Computed values

PBEsol run on Ti₂CSb(10-10) slab [P6₃/mmc], 5.6 Å film finished: near-Fermi-level density of states (DOS, window half-width ≈ 0.2 eV) = 0.896 states/eV per atom
HSE06 run on Pt₄La₄Sr, (100) thin film, about 10 Å thick (on the ordered crystal's own axes), with Y for the outermost La finished: near-Fermi-level density of states (DOS, window half-width ≈ 0.2 eV) = 0.559 states/eV per atom